Calculated properties

With hybrid DFT (HSE06), we obtain for a vacancy on the zirconium sublattice in ZrSiO4 [I41/amd] (net spin 1 μB at charge +1 and 0 μB at charge 0) (remark: such values missed their lab check) a full width at half maximum of the emission band at 0 K for electron capture at charge +1 of 0.67 eV.

Calculations on the reaction Rh(Cp)* → Rh(cyclo[CCHCHCHCH])* + H* on Al/Rh-terminated RhAl(110) precovered with 2.0 Al(CH3) per nm² (1.01 nm² cell) with r2SCAN+rVV10//rev-vdW-DF2 (remark: the same calculation in rev-vdW-DF2 missed its lab check on clean surfaces' barriers; an adsorbed state may be short-lived) yield a reverse barrier height, Eb,rev, from products at infinite separation on the surface of 0.65 eV.

With DFT (r2SCAN), we obtain for vacancy-mediated indium diffusion in NbN [P-6m2] (on N's site, paired with a vacancy of N, rich limits set by the pure elements or spontaneous vacancies, ignoring other compounds) (remark: this method missed its lab check; diffusion in real samples may be far faster) an activation energy of diffusion with equilibrium vacancies, Nb-rich of 4.65 eV and an activation energy of diffusion with equilibrium vacancies, N-rich of 7.30 eV.

Calculations on one impact of a neutral 50 eV Ar atom on bare Si(111), with adatoms and rest atoms (2×2) (incident along the normal, on a line that passes 1.28 Å from Si 1.3 Å below the top and 1.35 Å from Si 1.8 Å below the top, slab at 0 K) with RPBE on r2SCAN geometries (remark: not checked against measurements; not converged with the k-mesh; one trajectory, not a mean) yield a permanent energy change from the Ar impact (relaxed slab with the Ar and any ejected species at rest, vs. untouched slab and free projectile) of 11.99 eV.

With ωB97X-D3(BJ), we obtain for the gas-phase ligand exchange Sc(acac)3 + AlH3 → ScH(acac)2 + AlH2(acac) (acac: acetylacetonate) an interatomic distance R(Sc-H) of the newly created bond in the first product of 1.82 Å, a Sc-H Mayer BO (bond formed, product 1) of 0.94, a Sc Hirshfeld charge (first product) of 0.52 e, a d(Al–O) of the new bond in the second product of 1.84 Å, a Mayer bond order of the new Al-O bond in the second product of 1.38 and a Hirshfeld atomic charge of Al in the second reaction product of 0.41 e.

With DFT (r2SCAN), we obtain for an O atom (bonded to 2 Ga and 1 Zn at 1.80 to 1.98 Å) in amorphous 1:4:1 indium-gallium-zinc oxide (defect-free, quenched sample 4) (remark: such values missed their lab check; a learned potential made the glass) a ¹⁷O quadrupolar coupling constant C_Q of 2.30 MHz and an EFG asymmetry parameter η of 0.70.

Calculations on near-interface oxygen vacancy in a-Y2O3/a-SiO2 (1.7 Å into the amorphous Y2O3 from interface 1, at a site bonded to 4 Y) with TASK (remark: one site in one model; not converged with the cell's size; a lower structure may be missing; the same calculation in HSE06 missed its lab check) yield an effective correlation energy U_eff at charge state +1 of 0.10 eV.

With r2SCAN+rVV10, we obtain for the band of the Si-O stretch of O bonded to Hf and Si (one mode per cell) at the reacting site after the step O-H* + Si2Cl6 → O-Si(SiCl3)Cl2* + HCl (SiCl3 = trichlorosilyl) on hydroxylated monoclinic HfO2(-111) slab carrying 2.3 bridging and 2.3 terminal OH groups per square nanometer (1.3 nm² cell) (remark: the product may have lower forms) a bond length averaged over the stretching bonds of 1.641 Å and a bond-projected interatomic force constant in Cartesian coordinates of 23.5 eV/Å².

With ωB97X-D3(BJ), we obtain for the product complex of the gas-phase abstraction Ti(N(CH3)2)2Cl2 + NH2 → Ti(CH3NCH2)(N(CH3)2)Cl2 + NH3 (doublet) an entropy relative to the separated reactants at 298 K and 1 bar of -137.7 J/(mol K), a Ti–N distance for the extra bond between the two reactants of 2.35 Å, a Mayer bond order of the additional Ti–N bond between the two reactants of 0.31, a q_Hirshfeld (first reactant fragment) of -0.06 e and a net spin population on the first reactant fragment of 0.99.

Calculations on iridium on the zirconium site in monoclinic ZrO2 (net spin 4 μB at charge +3 and 3 μB at charge +2) with HSE06 + one-dimensional multiphonon theory (remark: the spin is unsure; the host also self-traps holes; the repulsion is overstated; such values missed their lab check badly, and real capture can be far faster) yield a direct MPE hole capture cross section at 300 K (initial charge +2) of 7.1e-23 cm², a direct MPE hole capture cross section at 450 K (initial charge +2) of 1.1e-21 cm², a direct multiphonon hole capture coefficient at 300 K for the defect in charge state +2 of 4.5e-16 cm³/s and an Ea(σp) near 300 K, q = +2 before capture of 0.19 eV.

With hybrid DFT (HSE06), we obtain for Hf on Al's site next to a vacancy of Al in theta-Al2O3 [C2/m] (charge -1, spin 1/2, on the Al site with 4 O at a mean 1.77 Å and the Al site with 6 O at a mean 1.93 Å, about Cs symmetry, nucleus: O with 4 Al at 1.80 to 2.07 Å, 2.62 Å from the atom with the most spin, mean of 2 alike) a ¹⁷O isotropic hyperfine coupling constant of -6.98 MHz, a ¹⁷O anisotropic hfi parameter (A∥ − a)/2 of -5.82 MHz, a nuclear quadrupole coupling constant of ¹⁷O of -0.97 MHz, an EFG asymmetry parameter η of 0.65, a spin density integrated over the atom's Voronoi cell of 0.030 electrons and a s-projected spin magnetization within the atom's PAW sphere of 0.001 electrons.

With r2SCAN on HSE06 geometries, we obtain for a complex of tantalum on the hafnium site and hydrogen at an interstitial site in ordered Hf0.5Zr0.5O2 [Pc] (polar orthorhombic phase, Hf and Zr in alternate (001) planes, charge -1, spin 1/2, about C1 symmetry, nucleus: O with 1 Hf at 2.09 Å, 1 H at 2.10 Å, 2 Zr at 2.10 to 2.43 Å and 1 Ta at 2.20 Å, 2.2 Å from the atom with the most spin) a nuclear quadrupole coupling constant of ¹⁷O of -1.55 MHz and a spin density integrated over the atom's Voronoi cell of 0.040 electrons.

Calculations on an F atom (bonded to 2 In of the surface) of reacted F2 (split into 2 × F (on In)) on C-type (bixbyite) In2O3(111) without adsorbates (coverage 0.56 per nm²) with r2SCAN on r2SCAN+rVV10 geometries (remark: other products may be lower) yield an initial-state Bader charge of F (no core hole) of -0.78 e, a net Bader charge of the core-ionized fluorine atom, core-hole charge included of -0.03 e and a Bader electrons gained by the adsorbate upon core-hole creation (overestimates the charge transfer) of 0.25.

With DFT (r2SCAN), we obtain for lanthanum on the silicon site in TaSi2 [P6222] (remark: not checked against measurements) a defect formation energy of dissolved La, chemical potentials fixed by bulk La and bulk Si of 5.26 eV.

With DFT (r2SCAN), we obtain for an O atom (bonded to 1 In and 3 Zn; 3.87 Å from the defect) at interstitial H (charge -1; as a hydroxyl; nearest metals Zn at 2.5 Å, In at 2.5 Å, Zn at 2.5 Å, In at 2.9 Å and Zn at 3.1 Å) in amorphous InZnO_x (In/Zn = 2/1) (remark: such values missed their lab check; a learned potential made the glass; it may ionize in a larger cell; metals trap two of the electrons, and in HSE06 such forms are almost never as stable as charge +1) a ¹⁷O quadrupolar coupling constant C_Q of 1.98 MHz and an EFG asymmetry parameter η of 0.49.

With dielectric-dependent r2SCAN hybrid on r2SCAN geometries, we obtain for Ge_In at the In core of the Lomer edge dislocation in InP [F-43m] (Burgers vector 1/2⟨110⟩, line along ⟨110⟩, glide plane (001), core structure: 5/7 ring, one defect per 16.7 Å of line) (remark: the same calculation in r2SCAN missed its lab check in Si; includes the potential of a charged line, which depends on the cell; the crystal between the cell's cores is strongly sheared) a defect–dislocation binding energy for q = +1, positive for attraction of 1.30 eV.